Calculated properties

## Sc3AlN4 (C2/m), neutral Sc vacancy (site 1 of 2), 32-atom cell, from the pure elements
LAK results
remark: doubtful: it includes the strain energy of another functional's geometry
defect formation energy: 9.21 eV

## WMoS3Se (P3m1), neutral Se vacancy, 24-atom cell, from the pure elements
PBE+D3(BJ) results
defect formation energy: 2.77 eV

## MgZnSSe (P3m1), neutral Mg interstitial, 36-atom cell, from the pure elements
PET-OMat-S (machine-learned potential) results
defect formation energy: 0.99 eV

## WMoSeTe3 (P3m1), neutral Mo vacancy, 24-atom cell, from the pure elements
rev-vdW-DF2 results
defect formation energy: 3.62 eV

## Ga3AsSb2 (#156), neutral As antisite on the Ga site (next to 3 As and 1 Sb), relative to the pure elements, supercell of 24 atoms
rVV10 results
remark: doubtful: it includes the strain energy of another functional's geometry
defect formation energy: 1.40 eV

## Cu3TeS3Cl (R3m), neutral Te vacancy, 32-atom cell, from the pure elements
PET-OMat-S (machine-learned potential) results
defect formation energy: 1.70 eV

## β-Sn3N4, neutral O in an interstitial position, nitrogen-rich, 28 atoms/cell
r²SCAN+rVV10 results
remark: doubtful: it includes the strain energy of another functional's geometry
defect formation energy: 0.08 eV

## Ga4C3 (#166), neutral C vacancy (6-fold site), gallium-rich, 28 atoms/cell
DFT (PBE) results
defect formation energy: 1.41 eV

## SnGe3 (P63mc), neutral Ge vacancy (next to 1 Ge and 3 Sn), 32-atom cell, Sn-rich
DFT (PBE) results
remark: doubtful: it includes the strain energy of another functional's geometry
defect formation energy: 0.76 eV

## W2SSeTe2 (P3m1), neutral Te vacancy (site 2 of 2), 24-atom cell, from the pure elements
MACE-MPA-0 (machine-learned potential) results
remark: doubtful: it includes the strain energy of another functional's geometry
defect formation energy: 1.25 eV

## WIrO5 (#38), neutral O vacancy (next to 2 Ir and 1 W), relative to the pure elements, supercell of 28 atoms
DFT (PBEsol) results
defect formation energy: 2.46 eV

## MgCd2STe2 (I-4m2), neutral Cd vacancy, 30-atom cell, from the pure elements
SevenNet-l3i5 (machine-learned potential) results
defect formation energy: 1.86 eV

## Ga2TeSe (#186), neutral Se vacancy, relative to the pure elements, supercell of 32 atoms
r²SCAN+D3(BJ) results
defect formation energy: 3.51 eV

## ZnMgO2 (#65), neutral Li in an interstitial position, relative to the pure elements, supercell of 32 atoms
DFT (PBE) results
defect formation energy: 0.22 eV

## ScAlO3 (C2/m), neutral O vacancy (4-fold site), 30-atom cell, from the pure elements
DFT (PBE) results
defect formation energy: 6.50 eV

## cubic perovskite CaRbF3, neutral F vacancy, relative to the pure elements, supercell of 40 atoms
SevenNet-l3i5 (machine-learned potential) results
defect formation energy: 4.77 eV